compound, case, functional, remark, result
otherwise clean GaN(11-20) surface, "reaction H2O(g) + Cl* → OH* + HCl(g) (exchange with a surface group; the molecule's H atom bonds to the surface group's Cl atom, and the rest of the molecule stays on the surface) at a surface Ga atom, a neighbouring N is H-terminated, 1.14 nm² supercell", r2SCAN+rVV10, not checked against measurements, "reactant adsorption energy (negative if bound) -1.75 eV; reaction energy after byproduct desorption, relative to the separated reactants 0.59 eV"
OH-terminated amorphous SiO2 (4.1 OH nm⁻²), "reaction (O)2Al(OiPr)* + H2O → (O)2Al(OH)* + iPrOH (co-reactant's ligand exchange; following O-H* + AlMe2(OiPr) → O-AlMe(OiPr)* + CH4 and then O-H* + O-AlMe(OiPr)* → (O)2Al(OiPr)* + CH4; the grafted Al is bonded to two O, one OH and one Si of the surface), lateral cell size 1.45 nm²", RPBE//r2SCAN+rVV10, not checked against measurements; includes a rearrangement of the surface; one patch of a glass that a learned potential made, reactant adsorption energy (negative if bound) -0.74 eV
(110) facet of α-PdCl2, "ligand transfer Cl* + Hacac → acac* + HCl, which hands acac to a top Pd atom (originally bonded to 4 Cl), A = 1.55 nm² per surface cell", rev-vdW-DF2//r2SCAN+rVV10, not checked against measurements, "adsorption energy before reaction (negative if bound) -0.53 eV; energy of the adsorbed product state with respect to the separated reactants 1.71 eV; reaction energy from the separated reactants to the separated products, in the surface's lowest form found 1.01 eV"
clean Ge(111)-2×2 with adatoms, "reaction PH2C(CH3)3(g) → PH2* + C(CH3)3* (dissociative adsorption; PH2 goes to the Ge rest atom and C(CH3)3 to the Ge adatom) at an adatom and the nearest rest atom (bare Ge and bare Ge), 1.66 nm² cell", HSE06-D3(BJ)//r2SCAN+rVV10, not checked against measurements, adsorption energy before reaction (negative if bound) -1.08 eV
clean niobium (110) surface, "reaction ZnEt2 → ZnEt* + Et* (dissociative adsorption), lateral cell area of 1.23 nm²", rev-vdW-DF2//r2SCAN+rVV10, not checked against measurements, "adsorption energy before reaction (negative if bound) -1.49 eV; reaction energy relative to the separated reactants -2.47 eV; reaction energy at the most stable site found, from separated reactants to product -2.52 eV"
unpassivated clean InN(10-10) surface, "reaction AlCl3(g) → AlCl2* + Cl* (dissociative adsorption; AlCl2 goes to the N atom and Cl to the In atom) at two top atoms that face each other across a trough (bare In and bare N), lateral cell area of 1.61 nm²", RPBE//r2SCAN+rVV10, not checked against measurements, adsorption energy before reaction (negative if bound) -2.39 eV; reaction energy relative to the separated reactants -2.55 eV
"3C-SiC(001)-2×1, otherwise covered with H", "reaction H2O(g) → OH* + H* (dissociative adsorption) at the two atoms of one dimer (bare Si and bare Si), lateral cell area of 1.52 nm²", r2SCAN+rVV10, not checked against measurements, adsorption energy before reaction (negative if bound) -1.29 eV; reaction energy relative to the separated reactants -4.00 eV
bare MgO(100), "ligand transfer O* + MoF6 → O-MoF5* + F*, which hands F to a top Mg atom (originally bonded to 5 O), 1.41 nm² cell", r2SCAN+rVV10, not checked against measurements, adsorption energy before reaction (negative if bound) -2.39 eV
hydroxylated m-ZrO2(-111) surface with 4.5 nm⁻² of bridging OH, "reaction O-H* + Sn(NMe2)4 → O-Sn(NMe2)3* + HNMe2 (first ligand exchange), lateral cell size 1.33 nm²", r2SCAN+rVV10, not checked against measurements; includes a rearrangement of the surface, reactant adsorption energy (negative if bound) -2.30 eV
clean (0001)-oriented β-Si3N4 surface, "etch step SF6(g) → F (on 1 Si) + SF5 (on 1 N and 1 Si) (SF6 breaking its S-F bond), 1.50 nm² slab model", rev-vdW-DF2//r2SCAN+rVV10, "not checked against measurements; the surface is metastable, as it has a lower form", reactant adsorption energy (negative if bound) -0.19 eV; reaction energy from separated reactants to product -4.05 eV
pristine anatase TiO2(101), "ligand transfer O* + CF4 → O-CF3* + F*, which hands F to a top Ti atom (originally bonded to 5 O), A = 1.55 nm² per surface cell", HSE06-D3(BJ)//r2SCAN+rVV10, not checked against measurements, adsorption energy before reaction (negative if bound) -0.22 eV; reaction energy from the separated reactants to the product -1.20 eV
fluorine-terminated bixbyite-type In2O3(111) with a F surface density of 3.4 nm⁻², "ligand transfer F* + SnCl4 → Cl* + SnFCl3, which hands Cl to a top In atom (originally bonded to 3 O and 3 F), A = 1.78 nm² per surface cell", rev-vdW-DF2//r2SCAN+rVV10, not checked against measurements; the reagent may bind far more strongly at the surface's O, adsorption energy before reaction (negative if bound) -1.44 eV
clean tantalum (110) surface, "reaction H2O → OH* + H* (dissociative adsorption), lateral cell area of 1.23 nm²", rev-vdW-DF2//r2SCAN+rVV10, not checked against measurements, adsorption energy before reaction (negative if bound) -0.68 eV; reaction energy relative to the separated reactants -3.01 eV
unpassivated clean GaSb(110) surface, "reaction NH2N(CH3)2(g) → NH2* + N(CH3)2* (dissociative adsorption; NH2 goes to the Sb atom and N(CH3)2 to the Ga atom) at two bonded surface atoms (bare Ga and bare Sb), lateral cell area of 1.58 nm²", rev-vdW-DF2//r2SCAN+rVV10, not checked against measurements, adsorption energy before reaction (negative if bound) -1.13 eV; reaction energy relative to the separated reactants -1.26 eV
"2×1-reconstructed Si(001), otherwise H-terminated", "reaction B(CH3)3(g) → B(CH3)2* + CH3* (dissociative adsorption) at neighbouring atoms of two dimers in one row (bare Si and bare Si), lateral cell area of 2.36 nm²", r2SCAN+rVV10, not checked against measurements, adsorption energy before reaction (negative if bound) -0.50 eV; reaction energy relative to the separated reactants -2.29 eV
clean m-HfO2(001), "etch step *HfF3 + HF(g) → *HfF3-F + H (on 1 OH), where F is shared with Hf (HF splitting its H-F bond; once the site has reacted with 3 HF), A = 1.06 nm² per surface cell", r2SCAN+rVV10, "not checked against measurements; the surface is metastable, as it has a lower form", adsorption energy before reaction (negative if bound) -0.67 eV; reaction energy from the separated reactants to the product -1.44 eV